Relaxed structures from a DFT study of atomic I adsorbed on Ni/Si-terminated NiSi(111) precovered with 1.9 (EtCp) per nm²

They can include metastable forms and reference structures, such as a clean host or a free molecule. Learned potentials proposed many of the starting structures, and made any amorphous part.

A slab (C21H27INi56Si64), relaxed in rev-vdW-DF2 with the first 68 atoms held:
169
Lattice="12.7812 0 0 -2.3901 12.0786 0 0 0 27.5" pbc="T T F"
Si 12.391 1.375 6
Si 5.402 4.395 6
Si 11.195 7.415 6
Si 4.207 10.434 6
Ni 7.761 0.351 6.214
Ni 0.773 3.371 6.214
Ni 6.566 6.391 6.214
Ni -0.422 9.41 6.214
Si 2.795 2.331 6.349
Si 8.588 5.351 6.349
Si 1.6 8.37 6.349
Si 7.393 11.39 6.349
Si 8.068 2.721 6.425
Si 1.08 5.741 6.425
Si 6.873 8.76 6.425
Si -0.115 11.78 6.425
Ni 10.09 1.681 6.56
Ni 3.102 4.701 6.56
Ni 8.895 7.721 6.56
Ni 1.907 10.74 6.56
Si 5.46 0.657 6.774
Si 11.253 3.677 6.774
Si 4.265 6.697 6.774
Si 10.058 9.716 6.774
Ni 4.741 2.824 7.511
Ni 10.534 5.844 7.511
Ni 3.546 8.863 7.511
Ni 9.339 11.883 7.511
Ni 1.213 1.257 7.78
Ni 7.007 4.277 7.78
Ni 0.018 7.296 7.78
Ni 5.811 10.316 7.78
Si 7.483 0.404 8.517
Si 0.494 3.424 8.517
Si 6.288 6.443 8.517
Si -0.701 9.463 8.517
Ni 8.646 2.4 8.731
Ni 1.658 5.42 8.731
Ni 7.451 8.439 8.731
Ni 0.463 11.459 8.731
Si 10.668 1.36 8.866
Si 3.16 1.75 8.942
Si 3.68 4.379 8.866
Si 8.953 4.77 8.942
Si 9.473 7.399 8.866
Si 1.965 7.789 8.942
Si 2.485 10.419 8.866
Si 7.758 10.809 8.942
Ni 5.182 0.71 9.077
Ni 10.975 3.73 9.077
Ni 3.987 6.749 9.077
Ni 9.78 9.769 9.077
Si 6.345 2.706 9.291
Si -0.643 5.725 9.291
Si 5.15 8.745 9.291
Si -1.838 11.765 9.291
Ni -0.167 1.853 10.028
Ni 5.627 4.873 10.028
Ni -1.362 7.892 10.028
Ni 4.432 10.912 10.028
Ni 9.087 0.286 10.296
Ni 2.099 3.305 10.296
Ni 7.892 6.325 10.296
Ni 0.903 9.345 10.296
Si 8.368 2.453 11.033
Si 1.38 5.472 11.033
Si 7.173 8.492 11.033
Si 0.185 11.512 11.033
Ni 8.342 10.501 11.244
Ni 3.733 1.446 11.273
Ni 9.535 4.465 11.27
Ni 2.547 7.493 11.264
Si 5.723 0.354 11.428
Si 11.554 3.38 11.424
Si 4.057 3.784 11.433
Si 4.535 6.403 11.418
Si 9.834 6.832 11.432
Si 10.342 9.435 11.419
Si 2.858 9.822 11.45
Si 11.043 0.763 11.495
Ni 6.083 2.707 11.562
Ni -0.928 5.746 11.574
Ni 4.885 8.761 11.575
Ni -2.102 11.787 11.596
Si 7.249 4.734 11.736
Si 6.077 10.769 11.728
Si 1.444 1.728 11.753
Si 0.276 7.734 11.756
Ni 7.637 0.873 12.59
Ni 0.701 3.908 12.583
Ni 6.428 6.924 12.603
Ni -0.529 9.909 12.597
Ni 9.933 2.342 12.82
Ni 2.96 5.316 12.816
Ni 8.733 8.388 12.812
Ni 1.733 11.337 12.824
Ni 4.621 3.341 13.626
Si 9.142 4.381 13.646
Ni 10.273 6.424 13.636
Si 8.011 10.456 13.645
Ni 11.591 0.426 13.724
Si 3.39 1.306 13.656
Si 2.209 7.359 13.676
Ni 3.378 9.395 13.659
Ni 1.065 1.727 13.92
Ni 6.855 4.695 13.888
Ni -0.132 7.553 13.906
Ni 5.673 10.733 13.863
Si 6.783 2.486 14.012
Si 11.858 2.814 14.018
Si -0.576 5.318 13.973
Si 4.822 5.675 14.043
Si 5.535 8.53 14.03
Si 10.661 8.701 14.017
Si -1.359 11.59 14.009
Si 3.629 11.707 14.044
Si 9.322 0.63 14.219
Si 2.415 3.577 14.191
Si 8.077 6.714 14.232
Si 1.127 9.603 14.243
C 7.125 1.643 15.728
C 5.886 7.683 15.75
C -1.054 10.715 15.711
C 6.192 0.407 15.834
C 4.993 6.416 15.841
C 10.781 9.488 15.801
C 8.559 1.079 15.951
C 7.335 7.158 15.969
C 0.363 10.118 15.96
H 9.781 9.743 16.188
H 5.208 0.643 16.269
H 4.005 6.601 16.29
H 9.218 1.791 16.474
H 6.887 2.372 16.524
H 7.977 7.884 16.494
H 5.625 8.401 16.549
H 7.573 10.522 16.48
H 1.038 10.828 16.468
H -1.289 11.442 16.512
H 9.087 4.974 16.613
C 5.853 5.433 16.582
C -1.222 8.514 16.636
C 4.63 11.497 16.602
I 1.984 3.792 16.687
C 7.141 5.844 16.688
C 5.934 11.859 16.686
H 1.894 7.76 16.77
C 0.079 8.868 16.756
H 5.466 4.483 16.959
H 11.119 7.605 17.048
H 4.222 10.561 16.994
C 7.048 11.064 17.296
H 11.002 0.508 17.375
C 8.274 5.13 17.352
C 1.159 8.155 17.503
H 7.943 4.13 17.677
H 0.159 6.249 17.83
H 6.62 10.286 17.951
H 1.724 8.904 18.092
C 8.084 11.899 18.054
H 9.2 6.9 18.254
C 0.671 7.031 18.41
H 8.841 11.247 18.516
C 8.847 5.902 18.551
H 10.005 0.417 18.851
H 1.512 6.555 18.932
H 9.699 5.362 18.989
H -0.031 7.414 19.166
H 8.084 6.035 19.332

A slab (C21H27INi56Si64), relaxed in rev-vdW-DF2 with the first 68 atoms held:
169
Lattice="12.7812 0 0 -2.3901 12.0786 0 0 0 27.5" pbc="T T F"
Si 12.391 1.375 6
Si 5.402 4.395 6
Si 11.195 7.415 6
Si 4.207 10.434 6
Ni 7.761 0.351 6.214
Ni 0.773 3.371 6.214
Ni 6.566 6.391 6.214
Ni -0.422 9.41 6.214
Si 2.795 2.331 6.349
Si 8.588 5.351 6.349
Si 1.6 8.37 6.349
Si 7.393 11.39 6.349
Si 8.068 2.721 6.425
Si 1.08 5.741 6.425
Si 6.873 8.76 6.425
Si -0.115 11.78 6.425
Ni 10.09 1.681 6.56
Ni 3.102 4.701 6.56
Ni 8.895 7.721 6.56
Ni 1.907 10.74 6.56
Si 5.46 0.657 6.774
Si 11.253 3.677 6.774
Si 4.265 6.697 6.774
Si 10.058 9.716 6.774
Ni 4.741 2.824 7.511
Ni 10.534 5.844 7.511
Ni 3.546 8.863 7.511
Ni 9.339 11.883 7.511
Ni 1.213 1.257 7.78
Ni 7.007 4.277 7.78
Ni 0.018 7.296 7.78
Ni 5.811 10.316 7.78
Si 7.483 0.404 8.517
Si 0.494 3.424 8.517
Si 6.288 6.443 8.517
Si -0.701 9.463 8.517
Ni 8.646 2.4 8.731
Ni 1.658 5.42 8.731
Ni 7.451 8.439 8.731
Ni 0.463 11.459 8.731
Si 10.668 1.36 8.866
Si 3.16 1.75 8.942
Si 3.68 4.379 8.866
Si 8.953 4.77 8.942
Si 9.473 7.399 8.866
Si 1.965 7.789 8.942
Si 2.485 10.419 8.866
Si 7.758 10.809 8.942
Ni 5.182 0.71 9.077
Ni 10.975 3.73 9.077
Ni 3.987 6.749 9.077
Ni 9.78 9.769 9.077
Si 6.345 2.706 9.291
Si -0.643 5.725 9.291
Si 5.15 8.745 9.291
Si -1.838 11.765 9.291
Ni -0.167 1.853 10.028
Ni 5.627 4.873 10.028
Ni -1.362 7.892 10.028
Ni 4.432 10.912 10.028
Ni 9.087 0.286 10.296
Ni 2.099 3.305 10.296
Ni 7.892 6.325 10.296
Ni 0.903 9.345 10.296
Si 8.368 2.453 11.033
Si 1.38 5.472 11.033
Si 7.173 8.492 11.033
Si 0.185 11.512 11.033
Ni 2.549 7.482 11.244
Ni 3.742 1.445 11.27
Ni 9.536 4.473 11.264
Ni 8.332 10.504 11.273
Si 5.761 0.361 11.424
Si 11.045 0.765 11.433
Si 11.523 3.384 11.418
Si 4.041 3.812 11.432
Si 4.549 6.415 11.419
Si 9.846 6.802 11.45
Si 10.321 9.413 11.428
Si 2.86 9.822 11.495
Ni 6.06 2.726 11.574
Ni -0.908 5.741 11.575
Ni 4.886 8.768 11.597
Ni -2.1 11.765 11.562
Si 1.456 1.714 11.736
Si 0.284 7.749 11.728
Si 7.264 4.715 11.755
Si 6.042 10.787 11.753
Ni 7.689 0.888 12.583
Ni 0.635 3.904 12.604
Ni 6.459 6.889 12.597
Ni -0.546 9.932 12.591
Ni 9.948 2.296 12.815
Ni 2.94 5.369 12.811
Ni 8.72 8.316 12.825
Ni 1.75 11.401 12.82
Ni 11.609 0.322 13.626
Si 3.35 1.362 13.646
Ni 4.48 3.405 13.636
Si 2.218 7.437 13.644
Si 9.197 4.338 13.677
Ni 10.366 6.375 13.66
Ni 3.408 9.486 13.724
Si 7.988 10.365 13.656
Ni 1.063 1.676 13.889
Ni 6.855 4.533 13.906
Ni -0.12 7.713 13.863
Ni 5.663 10.786 13.92
Si 6.412 2.299 13.974
Si 11.81 2.655 14.042
Si -0.259 5.511 14.031
Si 4.867 5.681 14.017
Si 5.63 8.571 14.009
Si 10.617 8.687 14.043
Si -1.4 11.545 14.012
Si 3.674 11.873 14.018
Si 9.403 0.558 14.191
Si 2.284 3.696 14.232
Si 8.114 6.582 14.244
Si 1.139 9.69 14.219
C 0.093 4.663 15.75
C 5.934 7.695 15.711
C -1.059 10.702 15.729
C 11.982 3.395 15.841
C 4.985 6.47 15.801
C 10.79 9.464 15.834
C 1.542 4.14 15.968
C 7.349 7.096 15.962
C 0.375 10.139 15.951
H 3.985 6.727 16.185
H 10.995 3.579 16.291
H 9.806 9.7 16.269
H 2.184 4.866 16.494
H -0.169 5.38 16.549
H 1.795 7.52 16.481
H 8.026 7.805 16.47
H 5.7 8.423 16.512
H 1.033 10.851 16.474
H -1.297 11.43 16.524
H 3.301 1.966 16.614
C 0.062 2.412 16.579
C 5.76 5.496 16.637
C -1.163 8.476 16.601
I 8.974 0.777 16.687
C 1.35 2.825 16.686
C 0.141 8.839 16.685
H 8.875 4.734 16.774
C 7.063 5.846 16.758
H 12.458 1.461 16.955
H 11.212 7.539 16.992
H 5.318 4.588 17.05
C 1.256 8.046 17.298
C 2.485 2.112 17.35
H 2.802 9.586 17.413
C 8.14 5.131 17.506
H 2.157 1.108 17.667
H 7.132 3.228 17.832
H 0.828 7.258 17.939
H 8.705 5.878 18.096
C 2.276 8.883 18.077
H 3.394 3.884 18.267
C 7.646 4.008 18.412
H 3.034 8.233 18.538
C 3.047 2.88 18.556
H 8.486 3.53 18.936
H 1.792 9.463 18.877
H 3.902 2.344 18.993
H 6.944 4.394 19.167
H 2.28 3.002 19.335

A slab (C21H27INi56Si64), relaxed in rev-vdW-DF2 with the first 68 atoms held:
169
Lattice="12.7812 0 0 -2.3901 12.0786 0 0 0 27.5" pbc="T T F"
Si 12.391 1.375 6
Si 5.402 4.395 6
Si 11.195 7.415 6
Si 4.207 10.434 6
Ni 7.761 0.351 6.214
Ni 0.773 3.371 6.214
Ni 6.566 6.391 6.214
Ni -0.422 9.41 6.214
Si 2.795 2.331 6.349
Si 8.588 5.351 6.349
Si 1.6 8.37 6.349
Si 7.393 11.39 6.349
Si 8.068 2.721 6.425
Si 1.08 5.741 6.425
Si 6.873 8.76 6.425
Si -0.115 11.78 6.425
Ni 10.09 1.681 6.56
Ni 3.102 4.701 6.56
Ni 8.895 7.721 6.56
Ni 1.907 10.74 6.56
Si 5.46 0.657 6.774
Si 11.253 3.677 6.774
Si 4.265 6.697 6.774
Si 10.058 9.716 6.774
Ni 4.741 2.824 7.511
Ni 10.534 5.844 7.511
Ni 3.546 8.863 7.511
Ni 9.339 11.883 7.511
Ni 1.213 1.257 7.78
Ni 7.007 4.277 7.78
Ni 0.018 7.296 7.78
Ni 5.811 10.316 7.78
Si 7.483 0.404 8.517
Si 0.494 3.424 8.517
Si 6.288 6.443 8.517
Si -0.701 9.463 8.517
Ni 8.646 2.4 8.731
Ni 1.658 5.42 8.731
Ni 7.451 8.439 8.731
Ni 0.463 11.459 8.731
Si 10.668 1.36 8.866
Si 3.16 1.75 8.942
Si 3.68 4.379 8.866
Si 8.953 4.77 8.942
Si 9.473 7.399 8.866
Si 1.965 7.789 8.942
Si 2.485 10.419 8.866
Si 7.758 10.809 8.942
Ni 5.182 0.71 9.077
Ni 10.975 3.73 9.077
Ni 3.987 6.749 9.077
Ni 9.78 9.769 9.077
Si 6.345 2.706 9.291
Si -0.643 5.725 9.291
Si 5.15 8.745 9.291
Si -1.838 11.765 9.291
Ni -0.167 1.853 10.028
Ni 5.627 4.873 10.028
Ni -1.362 7.892 10.028
Ni 4.432 10.912 10.028
Ni 9.087 0.286 10.296
Ni 2.099 3.305 10.296
Ni 7.892 6.325 10.296
Ni 0.903 9.345 10.296
Si 8.368 2.453 11.033
Si 1.38 5.472 11.033
Si 7.173 8.492 11.033
Si 0.185 11.512 11.033
Ni 3.743 1.443 11.245
Ni 9.527 4.467 11.277
Ni 2.549 7.486 11.273
Ni 8.338 10.513 11.262
Si 5.745 0.38 11.414
Si 11.042 0.764 11.446
Si 11.52 3.379 11.423
Si 4.567 6.399 11.423
Si 9.849 6.805 11.435
Si 10.327 9.423 11.417
Si 2.846 9.853 11.425
Si 4.057 3.781 11.498
Ni 6.083 2.731 11.598
Ni -0.905 5.729 11.564
Ni 4.863 8.762 11.567
Ni -2.102 11.78 11.573
Si 1.478 1.71 11.73
Si 0.262 7.753 11.736
Si 7.238 4.747 11.756
Si 6.066 10.753 11.768
Ni 7.652 0.854 12.604
Ni 0.65 3.894 12.593
Ni 6.497 6.924 12.579
Ni -0.56 9.942 12.602
Ni 9.921 2.289 12.816
Ni 2.949 5.361 12.819
Ni 8.752 8.335 12.815
Ni 1.741 11.403 12.806
Si 3.419 1.397 13.645
Ni 10.408 6.362 13.632
Si 2.152 7.397 13.648
Ni 3.285 9.439 13.623
Ni 11.571 0.339 13.653
Ni 4.608 3.443 13.731
Si 9.182 4.329 13.664
Si 8.007 10.382 13.668
Ni 1.081 1.677 13.868
Ni 6.86 4.739 13.925
Ni -0.135 7.713 13.887
Ni 5.667 10.583 13.93
Si 6.817 2.521 14.037
Si 11.817 2.65 14.04
Si -0.213 5.504 14.017
Si 4.875 5.833 14.018
Si 5.225 8.341 13.96
Si 10.614 8.697 14.043
Si -1.445 11.552 14.029
Si 3.666 11.722 13.995
Si 9.328 0.565 14.226
Si 2.338 3.656 14.218
Si 8.199 6.603 14.203
Si 1.09 9.729 14.228
C 7.14 1.617 15.731
C 0.138 4.659 15.732
C -1.096 10.704 15.748
C 6.204 0.378 15.793
C 11.995 3.415 15.834
C 10.79 9.438 15.841
C 8.569 1.035 15.952
C 1.577 4.105 15.95
C 0.352 10.175 15.966
H 5.218 0.6 16.229
H 11.013 3.64 16.279
H 9.804 9.624 16.292
H 3.034 1.514 16.468
H 9.231 1.731 16.491
H 6.901 2.327 16.546
H 2.232 4.82 16.474
H -0.104 5.384 16.53
H 0.996 10.9 16.491
H -1.355 11.421 16.549
C 4.63 11.434 16.53
C 0.054 2.424 16.587
H 2.096 7.978 16.603
C -1.133 8.453 16.58
H 7.826 10.834 16.584
C 1.354 2.8 16.675
I 7.743 6.912 16.692
C 0.156 8.861 16.684
C 5.931 11.8 16.654
H 4.223 10.485 16.885
H 12.439 1.48 16.97
H 11.259 7.504 16.956
C 2.475 2.015 17.286
C 1.289 8.143 17.346
C 7.024 11.031 17.323
H 3.992 3.579 17.45
H 6.645 10.046 17.637
H 0.952 7.146 17.676
H 2.054 1.207 17.908
C 3.469 2.855 18.094
H 10.457 0.661 18.218
H 2.24 9.908 18.233
C 1.873 8.916 18.538
C 7.639 11.772 18.519
H 4.233 2.211 18.555
H 2.964 3.413 18.897
H 2.718 8.368 18.978
H 8.444 11.174 18.969
H 1.113 9.064 19.319
H 6.883 11.967 19.294

A slab (C21H27Ni56Si64), relaxed in rev-vdW-DF2 with the first 68 atoms held:
168
Lattice="12.7812 0 0 -2.3901 12.0786 0 0 0 27.5" pbc="T T F"
Si 12.391 1.375 6
Si 5.402 4.395 6
Si 11.195 7.415 6
Si 4.207 10.434 6
Ni 7.761 0.351 6.214
Ni 0.773 3.371 6.214
Ni 6.566 6.391 6.214
Ni -0.422 9.41 6.214
Si 2.795 2.331 6.349
Si 8.588 5.351 6.349
Si 1.6 8.37 6.349
Si 7.393 11.39 6.349
Si 8.068 2.721 6.425
Si 1.08 5.741 6.425
Si 6.873 8.76 6.425
Si -0.115 11.78 6.425
Ni 10.09 1.681 6.56
Ni 3.102 4.701 6.56
Ni 8.895 7.721 6.56
Ni 1.907 10.74 6.56
Si 5.46 0.657 6.774
Si 11.253 3.677 6.774
Si 4.265 6.697 6.774
Si 10.058 9.716 6.774
Ni 4.741 2.824 7.511
Ni 10.534 5.844 7.511
Ni 3.546 8.863 7.511
Ni 9.339 11.883 7.511
Ni 1.213 1.257 7.78
Ni 7.007 4.277 7.78
Ni 0.018 7.296 7.78
Ni 5.811 10.316 7.78
Si 7.483 0.404 8.517
Si 0.494 3.424 8.517
Si 6.288 6.443 8.517
Si -0.701 9.463 8.517
Ni 8.646 2.4 8.731
Ni 1.658 5.42 8.731
Ni 7.451 8.439 8.731
Ni 0.463 11.459 8.731
Si 10.668 1.36 8.866
Si 3.16 1.75 8.942
Si 3.68 4.379 8.866
Si 8.953 4.77 8.942
Si 9.473 7.399 8.866
Si 1.965 7.789 8.942
Si 2.485 10.419 8.866
Si 7.758 10.809 8.942
Ni 5.182 0.71 9.077
Ni 10.975 3.73 9.077
Ni 3.987 6.749 9.077
Ni 9.78 9.769 9.077
Si 6.345 2.706 9.291
Si -0.643 5.725 9.291
Si 5.15 8.745 9.291
Si -1.838 11.765 9.291
Ni -0.167 1.853 10.028
Ni 5.627 4.873 10.028
Ni -1.362 7.892 10.028
Ni 4.432 10.912 10.028
Ni 9.087 0.286 10.296
Ni 2.099 3.305 10.296
Ni 7.892 6.325 10.296
Ni 0.903 9.345 10.296
Si 8.368 2.453 11.033
Si 1.38 5.472 11.033
Si 7.173 8.492 11.033
Si 0.185 11.512 11.033
Ni 3.743 1.444 11.243
Ni 9.527 4.445 11.237
Ni 2.548 7.485 11.27
Ni 8.338 10.513 11.261
Si 5.746 0.386 11.413
Si 11.043 0.765 11.442
Si 11.527 3.381 11.416
Si 4.561 6.397 11.416
Si 10.32 9.416 11.42
Si 2.843 9.856 11.422
Si 4.057 3.78 11.503
Si 9.837 6.789 11.469
Ni 6.087 2.736 11.603
Ni -0.908 5.732 11.565
Ni 4.858 8.765 11.561
Ni -2.102 11.777 11.572
Si 1.478 1.711 11.729
Si 0.264 7.75 11.729
Si 7.24 4.757 11.775
Si 6.065 10.755 11.77
Ni 6.497 6.923 12.538
Ni 7.652 0.86 12.607
Ni 0.651 3.897 12.595
Ni -0.564 9.942 12.601
Ni 9.927 2.294 12.81
Ni 2.959 5.365 12.828
Ni 8.744 8.325 12.843
Ni 1.74 11.4 12.809
Ni 11.576 0.346 13.649
Si 3.422 1.398 13.644
Si 9.202 4.329 13.642
Si 2.147 7.397 13.648
Ni 3.282 9.439 13.62
Ni 4.615 3.45 13.737
Ni 10.41 6.375 13.677
Si 8.015 10.393 13.661
Ni 1.084 1.679 13.866
Ni -0.138 7.711 13.876
Si 5.22 8.334 13.937
Ni 5.67 10.58 13.934
Si 11.821 2.657 14.035
Ni 6.872 4.752 13.956
Si -0.213 5.505 14.024
Si 4.897 5.84 14.033
Si 10.621 8.709 14.049
Si -1.441 11.555 14.025
Si 3.668 11.724 13.985
Si 6.824 2.532 14.054
Si 9.334 0.571 14.215
Si 2.341 3.654 14.219
Si 8.191 6.561 14.223
Si 1.085 9.721 14.23
C 7.15 1.603 15.737
C 0.145 4.656 15.737
C -1.095 10.716 15.749
C 6.217 0.361 15.788
C 11.998 3.414 15.834
C 10.788 9.454 15.848
C 8.581 1.022 15.947
C 1.581 4.096 15.954
C 0.35 10.18 15.97
H 5.234 0.573 16.238
H 11.014 3.642 16.276
H 9.795 9.654 16.282
H 3.035 1.509 16.464
H 9.243 1.71 16.496
H 2.238 4.807 16.48
H -0.094 5.38 16.538
H 0.999 10.909 16.482
H 7.874 10.863 16.548
H -1.349 11.439 16.546
C 4.651 11.404 16.499
H 6.911 2.303 16.559
C 0.051 2.421 16.589
H 2.062 7.957 16.622
C -1.147 8.481 16.615
C 5.952 11.772 16.624
C 1.352 2.79 16.678
C 0.144 8.882 16.713
H 4.247 10.448 16.839
H 12.432 1.476 16.969
H 11.247 7.535 17
C 2.47 1.998 17.286
C 7.052 11.001 17.279
C 1.273 8.159 17.376
H 3.981 3.563 17.481
H 6.691 9.993 17.542
H 0.922 7.179 17.738
H 2.045 1.182 17.895
C 3.458 2.828 18.111
H 2.281 9.924 18.195
H 10.408 0.621 18.27
C 1.896 8.951 18.535
C 7.62 11.704 18.52
H 4.221 2.179 18.565
H 2.947 3.372 18.921
H 2.735 8.396 18.978
H 8.44 11.115 18.957
H 1.153 9.142 19.323
H 6.844 11.836 19.288
